Simulation summary

Crystal & System & Functional & Remark & Result \\
\hline
thermal ALD of Ru on Ru(0001) from Ru(cymene)(chd), then CH3OH & doses: 10 Pa for 2 s then 100 Pa for 10 s, with 5 s purges, chd: 1,3-cyclohexadiene, cymene: p-cymene & a mean-field microkinetic model on RPBE//rev-vdW-DF2 (worse than guessing on published processes) & this model missed its lab check; the model has no sink for the precursor's carbon, so any that stays limits growth; no growth of Ru; that may be false, as this functional puts deposition too far uphill & net Ru growth per cycle (100 °C) 0.00 atoms/nm²; net Ru growth per cycle (200 °C) 0.00 atoms/nm²; net Ru growth per cycle (300 °C) 0.00 atoms/nm²; net Ru growth per cycle (400 °C) 0.00 atoms/nm² \\
thermal ALD of RuSi on Ru/Si-terminated CsCl-type RuSi(110) from Ru(Me-amd)2(CO)2, then Si3H8 & doses: 10 Pa for 2 s then 100 Pa for 10 s, with 5 s purges, Me-amd: N,N'-dimethylacetamidinate & a mean-field microkinetic model on optB88-vdW//rev-vdW-DF2 (worse than guessing on published processes) & this model missed its lab check; growth from the precursor alone may be false; the model has no sink for the precursor's carbon, so any that stays limits growth; no growth of RuSi, with solid Si3N4 favoured; that may be false, as this functional puts deposition too far uphill; not yet steady & net Ru growth per cycle (200 °C) 0.00 atoms/nm²; net Si growth per cycle (200 °C) 0.00 atoms/nm²; net Ru growth per cycle (300 °C) 0.0060 atoms/nm²; net Si growth per cycle (300 °C) 0.0091 atoms/nm² \\